DFT results

Formula & Space group & Theory & E_f [eV atom⁻¹] & observed \\
\hline
Fe2P-type Pt2Ge & P-62m & rev-vdW-DF2 & -0.33 & - \\
ScOs2 & P63/mmc & r²SCAN+rVV10, corrected for spin-orbit coupling & -0.42 & - \\
AgVO2(IO3)2 & Pccn & r²SCANh & -0.89 & - \\
strontium azide & Fddd & r²SCAN+D4 & -0.27 & formation enthalpy = 8.8 kJ/mol (298 K) \\
defect chalcopyrite zinc indium telluride & - & HSEsol & -0.48 & - \\
Ag7PbP3S12 & P21/c & r²SCAN+rVV10 & -0.30 & - \\
Zr2Ag & I4/mmm & SCAN & -0.14 & - \\
cubic perovskite KMnF3 & Pm-3m & optB86b-vdW & -2.70 & - \\